Computed values

DFT-PBE gives B2 CoFe (Pm3̄m) (P = 7.5 GPa) (remark: doubtful) an avg. Fermi velocity v_F of 3.396 10⁵ m/s.
DFT (r2SCAN) gives orthorhombic tridymite (SiO₂) (C222₁) ([100] axis strained uniaxially by -0.8%) a wavenumber of the lowest-lying optical phonon at the Brillouin zone centre (negative if imaginary) of 52.81 cm-1.
DFT-PBE gives Ni₂AuSn (P4/mmm) (+2.4% equibiaxial strain in (001)) an a of 4.234 Å, a cell parameter along the c axis of 3.364 Å, a crystal density of 11.92 g/cm3, an average nearest-neighbor distance ⟨d_NN⟩ of 2.704 Å, a d_min(Au–first shell) of 2.704 Å and a maximum first-shell bond length around gold of 2.994 Å.
Experimentally, MgV2O4 (Fd-3m) has a density of 4.246 g/cm³ (spinel, X-ray density) and a = 8.413 Å (spinel). DFT-PBEsol gives spinel MgV₂O₄ (Fd3̄m) (remark: not the ground state) a crystal density of 4.348 g/cm3, an average nearest-neighbor distance ⟨d_NN⟩ of 1.965 Å, an a of 8.345 Å and a mean bond length between the V site and its 6 nearest neighbours of 2.008 Å.
DFT-PBEsol predicts that CoRu (Pm3̄m) (remark: doubtful: the cell is unstable against strain in DFT) has a C11 of 184.4 GPa, a C12 of 329.4 GPa and a C44 of 189.8 GPa.
DFT-PBEsol predicts that Ti₃Mn (Pm3̄m) (remark: doubtful: the cell is unstable against strain in DFT) has a C11 of 98.09 GPa, a C12 of 118.0 GPa and a C44 of 37.41 GPa.
DFT-PBEsol gives LiAlTaP₃ (Ama2) a maximum first-shell bond length around lithium of 2.569 Å.
EAM (force field) gives NiAg3 (Pm-3m) a G_Hill of 40.81 GPa, a VRH Young's modulus of 109.8 GPa, a C11 of 148.9 GPa, a C12 of 103.1 GPa, a C44 of 60.10 GPa and a Poisson's ratio (Voigt–Reuss–Hill average) of 0.345.